DFT results

AgCl(100), reaction Ag(PMe3)2* + Cl* → Ag vacancy + AgCl(PMe3)2(g) at a top Ag atom (originally bonded to 4 Cl), 1.81 nm² cell by HSE06-D3(BJ)//r²SCAN+rVV10 (remark: not checked against measurements; a state is an ion pair, not a neutral adsorbed molecule; a state may be metastable; the whole slab distorted, so it may not be the real surface) -> desorption energy of the volatile etch product 2.56 eV
α-Al2O3 (R-3c), C on Al's site, charge 0, C3 symmetry, local vibrational mode: the only one, 2-fold degenerate by DFT-r2SCAN (remark: its lab check passed, but had no case like this) -> ω_harm 1063 1/cm, harmonic wavenumber ν̃ with the defect's carbon-12 atom replaced by carbon-13 1034 1/cm